Computed values

AgCu4Zr(210) (F-43m, No. 216) by r2SCAN => surface energy 1.93 J/m²
CdAg2GeS4(100) (Pna2_1, No. 33) by r2SCAN => surface energy 0.28 J/m²
L12 Ir3Nb(221) by r2SCAN => surface energy 3.10 J/m²
Cu2BaGeS4(10-13) (P3_121, No. 152) by r2SCAN (remark: may be polar) => surface energy 0.59 J/m²